According to DFT (r2SCAN), Y3PdSn2 (Pnma) has a field gradient Vzz (Pd) of 15.4 ×10²¹ V/m², a field gradient's asymmetry (Pd) of 0.20, a quadrupole coupling size (Pd) of 245 MHz and a highest NQR line (Pd) of 73.0 MHz.
At the DFT (r2SCAN) level, hexagonal CoNb4S8 (P63/mmc, no. 194) shows an elastic constant (C11) of 208 GPa, an elastic constant (C12) of 57.2 GPa, an elastic constant (C13) of 22.5 GPa, an elastic constant (C33) of 111 GPa and an elastic constant (C44) of 42.6 GPa.